Simulation summary

When a neutral Mo vacancy in MgZnMo2N4 (space group P-3m1) (32-atom cell) is calculated with r2SCAN (remark: doubtful: the moment doesn't fit the electron count, so bands are partly filled on this k-mesh), the total magnetization of the cell is 0.618 μ_B and the largest single-site spin moment (m$_{max}$) is 0.115 μ_B.

When a sheet of Hf1 Se6 Sn2 (space group P$\bar{3}$1m) (3-layer) is calculated with r2SCAN+D3(BJ) (remark: doubtful: two programs disagree under rev-vdW-DF2), the cleavage energy E$_{cl}$ is 0.30 J/m^2.

We ran HSE12 on Ca1 Ge1 Zn1(11$\bar{2}$0) (space group P6$_{3}$/mmc) (6.4 Å thick film) and found that its DOS within ~0.2 eV of E$_{F}$ is 0.163 states/eV per atom.

We ran r2SCAN+rVV10 on Cu1 Nb6 Ni1 (space group I4/mmm) and found that its DOS within ~0.2 eV of E$_{F}$ is 0.990 states/eV per atom.

When the (001) surface of CrBr2 (space group P42/mnm) (9.4 Å film) is calculated with HSE06, the computed electronic band gap is 2.13 eV.

We ran r2SCAN+rVV10 on neutral interstitial sulfur in Mo1 S4 Zr1 (space group P$\bar{3}$m1) (48-atom simulation cell, with respect to the elemental phases) (remark: doubtful: the cells may differ in a second way, such as a distortion that only some of them made, so their differences needn't come from the stated change) and found that its formation energy is 1.60 eV.

When LaUW2B8 (space group Amm2) is calculated with PBEsol, the mean separation ⟨d⟩ between lanthanum and its 18 closest neighbors is 2.879 Å.

When As2 In5 Sb3 (space group R$\bar{3}$m) is calculated with PBEsol, the DOS within ~0.2 eV of E$_{F}$ is 0.557 states/eV per atom, the Hill-averaged shear modulus G$_{H}$ is 21.72 GPa, the Young's modulus (Voigt–Reuss–Hill average) is 58.28 GPa, the C11 is 89.92 GPa, the C12 is 39.77 GPa and the C13 is 53.54 GPa.